Computed values

MACE-MPA-0 (machine-learned potential) predicts that CuNi3 (I4/mmm, tetragonal) (remark: without LO-TO splitting) has a highest-frequency Γ mode without LO–TO splitting of 254 cm^-1.